Calculated properties

HSE06 gives a defect pair of a nitrogen monovacancy and a hydrogen interstitial in β-silicon nitride (No. 176) (remark: the host may rearrange around v_N–H_i(0)) an association energy (positive = bound) for Fermi energy at mid-gap of 2.62 eV and an association energy (positive = bound) for neutral pair from neutral constituents of 3.70 eV.

PBE0 gives a defect pair of a germanium substitutional on aluminum and a zirconium substitutional on aluminum in α-alumina (No. 167) (remark: some electrons of Ge_Al–Zr_Al(-3) may be the host's own) an association energy (positive = bound) for Ge_Al[−2] + Zr_Al[−1] → (Ge_Al–Zr_Al)[−3] of 1.25 eV.

HSE06 predicts that a defect pair of a boron substitutional on magnesium and a sodium substitutional on magnesium in magnesium oxide (MgO) (No. 225) has an association energy (positive = bound) for Fermi energy at the valence band edge of 0.87 eV, an association energy (positive = bound) for Fermi energy at mid-gap of 0.83 eV and an association energy (positive = bound) for neutral pair from neutral constituents of 6.24 eV.

HSE06 predicts that a defect pair of a nitrogen substitutional on carbon and a phosphorus substitutional on silicon in 3C-silicon carbide has an association energy (positive = bound) for N_C[+1] + P_Si[+1] → (N_C–P_Si)[+2] of -1.10 eV and an association energy (positive = bound) for N_C[+1] + P_Si[+1] + 2 e⁻ → (N_C–P_Si)[0] of -0.59 eV.